| compound | space group | case | functional | remark | result |
|---|---|---|---|---|---|
| reaction BBr(g) → B(g) + Br(g) | - | - | ωB97M-V//ωB97X-D3(BJ) | not checked against measurements | D_0 4.37 eV |
| SiH3(NMe2) adsorbed on Si(110), with one H on each top Si atom | - | coverage 0.80 × 10¹⁴ cm⁻², molecular state | rev-vdW-DF2//r2SCAN+rVV10 | not checked against measurements | adsorption energy, negative when adsorption is favourable -0.36 eV |
| gaseous PHMe2 | - | name: dimethylphosphine | PBE0-D3(BJ)//ωB97X-D3(BJ) | - | IE_v 8.86 eV |
| wurtzite ZnO | P63mc | N on O's site, charge -1, C3v symmetry, local vibrational mode: the 2nd highest of 3, mainly a stretch of Zn-N | RPBE at r2SCAN's lattice | its lab check passed, but had no case like this | harmonic frequency 622 cm^-1 |